{"formula": "monoclinic ZrO2(-111), hydroxylated (4.5 bridging OH per nm²)", "case": "reaction O-H* + Ru(tmm)(CO)3 → O-Ru(CO)3(tmm·H)* (Ru(tmm)(CO)3 = tricarbonyl(trimethylenemethane)ruthenium) at a full inhibitor layer of acetic acid (bound by AcOH + OH* → C2H3O2* + H2O; 4.5 per nm²), less one molecule per cell,, 1.33 nm² cell", "xc": "r2SCAN+rVV10", "r‡(H–C) for the reacting atoms [Å]": 1.22, "r‡(Ru–O) for the reacting atoms [Å]": 3.12, "r‡(O–H) for the reacting atoms [Å]": 1.55, "r‡(Ru–C) for the reacting atoms [Å]": 2.61}
{"formula": "gaseous Co(SiH3)(CO)3", "case": "name: tricarbonyl(silyl)cobalt", "xc": "ωB97X-D3(BJ)", "distance between the cobalt and silicon atoms [Å]": 2.115, "shortest center-to-ligand Co-C distance [Å]": 1.767, "maximum Co–C distance (central atom to ligand) [Å]": 1.799, "minimum C-Co-C angle [degrees]": 100, "widest angle at cobalt between two Co–C bonds [degrees]": 129, "smallest ∠(C–Co–Si) [degrees]": 91}
{"formula": "a free-standing (111) film of 5 cation layers cut from polar orthorhombic (Pca21) HfO2", "case": "polar axis c, at +1.5% biaxial strain, with 1 × (OH⁻ added on the positive face and H⁺ added on the negative face) per 46 Å² cell", "xc": "r2SCAN+rVV10", "remark": "not checked against measurements", "film-center polar displacement along the bulk polar direction divided by the bulk polar displacement [%]": 105, "magnitude of the in-plane relative cation–anion displacement in the middle of the slab [Å]": 0.231, "cation off-centering with respect to the anion sublattice in the middle of the film, toward the positive face [Å]": 0.173}
{"formula": "single F-for-O substitution in an amorphous oxide with cation composition In:Ga:Zn = 1:4:1", "case": "at an O site originally bonded to Ga at 1.80 Å, Ga at 1.81 Å, Ga at 2.03 Å", "xc": "DD-PBE0", "remark": "a learned potential made the glass; not checked against measurements; one site in one model; the ion has left its site, so it's more like an interstitial near a neutral vacancy", "transition level (+/-) below E_c [eV]": 0.01}
{"formula": "zincblende CdS", "case": "substitutional Ta on the Cd site", "xc": "HSE06", "remark": "a further charge may be stable", "most positive stable charge [e]": 3, "lowest charge state that is stable [e]": 0.00}
{"formula": "hexagonal GaN", "case": "Co in an interstitial position, net spin 3 μB at charge +2 and 2 μB at charge +1", "xc": "r2SCAN + one-dimensional multiphonon theory with HSE06 coupling", "remark": "other routes probably dominate; depends on where the coupling is taken; such values missed their lab check badly, and real capture can be far faster", "hole capture cross-section σ_p at 300 K via direct multiphonon emission, defect charge q = +1 before capture [cm²]": 7.2e-21}
{"formula": "O at the Rh(111)/TaN(0001) coincidence interface with N-terminated WC-type TaN", "case": "one solute atom per 1.00 nm², matched at 16:13 surface cells, rotated by 13.9°, TaN strained by 1.5% and 1.5%", "xc": "r2SCAN", "remark": "this method missed its lab check; an idealized interface, with no sites tried inside the TaN; the fracture surfaces are metastable; the host has moments that may be an artifact", "Rice-Wang change in work of separation per solute atom, solute on the Rh fracture surface (negative if embrittling) [eV]": -1.99, "ΔW_sep per unit area, solute staying with the Rh slab on separation [J/m2]": -0.32}
{"formula": "LuPdAl", "sg": "P-62m", "case": "r2SCAN structure", "xc": "HSE06", "Fermi velocity averaged over the Fermi surface [×10⁵ m/s]": 6.58}
{"formula": "α-quartz SiO2", "case": "H-C pair (H_i–C_Si), charge -1, atom: O with 1 C at 1.41 Å and 1 Si at 1.63 Å, 1.4 Å from the defect", "xc": "r2SCAN", "ground-state q_Bader(O) [e]": -1.41, "change in O Bader charge relative to the perfect crystal [e]": 0.21}
{"formula": "V_O–2H complex near the interface of a-HfO2 on a-InGaZnO4", "case": "0.8 Å into the amorphous InGaZnO4 from interface 1", "xc": "HSE06", "remark": "one site in one model; a nearby site is lower; a lower state of another sort isn't counted; includes a wider rearrangement of the stack; a lower structure may be missing; not checked against measurements", "energy required to remove 2 H as free atoms, with the charge staying at +2 [eV]": 4.97}
{"formula": "the aqueous cleavage of the Si-O bond of Si(CH3)3-OSiH3 (a cluster model of a low-k organosilicate) by F⁻", "case": "3 further explicit waters, etchant at 1 mol/L, associative path", "xc": "r2SCAN-D4/SMD//B3LYP-D4", "remark": "this method missed its lab check; the change with temperature is unreliable", "log10 k (Eyring, per bond, k in s⁻¹, 80 °C, 1 M etchant)": -1.8}
{"formula": "layered hexagonal phase of AlN with a lutetium cation fraction of 16.7%, constrained to stay flat", "case": "clamped to the wurtzite phase's (0001) plane at -2% biaxial strain, one quasi-random Al40Lu8N48 cell", "xc": "HSE06 on r2SCAN+rVV10 geometries", "remark": "not checked against measurements", "highest occupied eigenvalue with the wurtzite film's set to zero (anion alignment) [eV]": 1.31, "lowest unoccupied level with respect to that of the wurtzite film, using the anions for alignment [eV]": -0.17}
{"formula": "gaseous W(SiClF2)Cl4", "xc": "ωB97X-D3(BJ)", "dipole moment [D]": 0.97}
{"formula": "splitting of adsorbed HN(CH3)2 into adsorbed N(CH3)2 and one hydrogen adatom on the silicon-terminated (10-11) plane of hexagonal MoSi2", "xc": "optB88-vdW//rev-vdW-DF2", "remark": "not checked against measurements", "surface reaction energy ΔE, each adsorbate in its own cell [eV]": -0.25}
{"formula": "a-Ga-Zn-O (cation ratio Ga:Zn = 1:5)", "case": "O atom (bonded to 1 Ga and 3 Zn; 3.60 Å from the defect) at interstitial H (charge -1; as a hydroxyl; nearest metals Zn at 2.5 Å, Zn at 2.5 Å, Zn at 2.6 Å, Zn at 2.6 Å and Zn at 3.1 Å)", "xc": "HSE06 on r2SCAN geometries", "remark": "such values missed their lab check; a learned potential made the glass; metals trap two of the electrons, and in HSE06 such forms are almost never as stable as charge +1; includes a lasting rearrangement of the glass", "nuclear quadrupole coupling constant C_Q of ¹⁷O [MHz]": -2.86}
{"formula": "first intermediate in the aqueous cleavage of the Si-N bond of Si(NH2)2-NH in the ring Si(NH2)2NH(SiH2NH) (a cluster model of silicon nitride) by F⁻", "case": "3 further explicit waters, etchant at 1 mol/L, associative path; at this point: adduct", "xc": "B3LYP-D4/C-PCM", "r(Si–N_leaving) [Å]": 1.917, "interatomic distance between Si and F in the new bond [Å]": 1.755, "∠(new ligand–central atom–leaving group) [degrees]": 172}
{"formula": "an isolated pair of neutral Rh and I atoms", "case": "lowest electronic state found, head-on collision, by centre-of-mass energy", "xc": "scalar-relativistic PBE0", "remark": "not checked against measurements", "classical turning point at 1 eV [Å]": 1.937, "classical turning point at 3 eV [Å]": 1.856, "classical turning point at 10 eV [Å]": 1.692, "classical turning point at 30 eV [Å]": 1.484, "classical turning point at 100 eV [Å]": 1.224, "classical turning point at 300 eV [Å]": 0.975}
{"formula": "outward migration of atomic nitrogen at the aluminum-terminated (100) surface of RuAl", "case": "1.4 N atoms/nm², from its most stable site up to 2.15 Å deep to that on the surface", "xc": "BEEF-vdW + harmonic transition-state theory on rescaled rev-vdW-DF2 geometries and vibrations", "remark": "not checked against measurements", "log10 of the rate coefficient in 1/s at 200 °C": 4.4, "log10 of the rate coefficient in 1/s at 300 °C": 6.0, "log10 of the rate coefficient in 1/s at 400 °C": 7.1}
{"formula": "Ru/Cu(2 ML)/Ir(111) (single adatom, pseudomorphic film)", "xc": "transition-state theory on PBEsol with r2SCAN+rVV10's prefactor", "remark": "not checked against measurements; the adatom is metastable, as it's lower once it enters or rearranges the surface; it's partly embedded in the top layer; the added element's arrangement is assumed", "site-to-site jump frequency per path along the easiest direction at 25 °C [s⁻¹]": 310000, "site-to-site jump frequency per path along the easiest direction at 100 °C [s⁻¹]": 8.7e+06, "site-to-site jump frequency per path along the easiest direction at 250 °C [s⁻¹]": 3.9e+08, "site-to-site jump frequency per path along the easiest direction at 400 °C [s⁻¹]": 3.2e+09}
{"formula": "the gas-phase dissociative electron attachment e⁻ + IrCp(CO)(NMe3) → IrCp(NMe3)⁻ (rearranged) + CO", "xc": "B2GP-PLYP-D3(BJ)//ωB97X-D3(BJ)", "remark": "not checked against measurements", "thermochemical threshold at 0 K [eV]": 2.84}
{"formula": "amorphous InGaZnO_x (In/Ga/Zn molar ratio 2/2/1)", "case": "O atom (bonded to 1 In, 2 Ga and 1 Zn; 3.31 Å from the defect) at interstitial H (charge -1; as a hydroxyl; nearest metals Ga at 2.3 Å, In at 2.4 Å, In at 2.4 Å, Zn at 2.5 Å and Ga at 2.5 Å)", "xc": "LAK on r2SCAN geometries", "remark": "such values missed their lab check; a learned potential made the glass; it may ionize in a larger cell; metals trap two of the electrons, and in HSE06 such forms are almost never as stable as charge +1", "nuclear quadrupole coupling constant C_Q of ¹⁷O [MHz]": -2.32}
{"formula": "o-Hf0.5Zr0.5O2(100) on a-Al2O3", "case": "Al atom (bonded to 6 O at 1.79 to 2.15 Å; 0.7 Å into the amorphous Al2O3 from the interface) in a stack", "xc": "r2SCAN ΔSCF on HSE06 geometries", "remark": "atoms' shifts narrowly missed their lab check; one small model of the interface; the alloy is an ordered stand-in; the frozen core made Al's shifts 12% off in test molecules", "Al 2p binding energy shift relative to the average inside the amorphous Al2O3 [eV]": -0.57}
{"formula": "Si4O5N2 in the amorphous state", "case": "one Ar atom, at one cell's lowest site, centred 2.71 Å from the nearest atom of the undisturbed glass, closest contact Ar to O 2.85 Å", "xc": "r2SCAN+rVV10", "remark": "not checked against measurements; a learned potential made the glass", "incorporation energy E_inc (free-gas reference, negative means bound) [eV]": -0.03, "zero-point vibrational energy (ZPVE) correction to the solution energy [eV]": 0.02}
{"formula": "Hf(NEt2)4 adsorbed on bare TiN(100)", "case": "coverage 0.56 per nm², intact", "xc": "rev-vdW-DF2", "remark": "the same calculation in r2SCAN+rVV10 missed its lab check", "adsorption energy (negative if bound) [eV]": -1.25}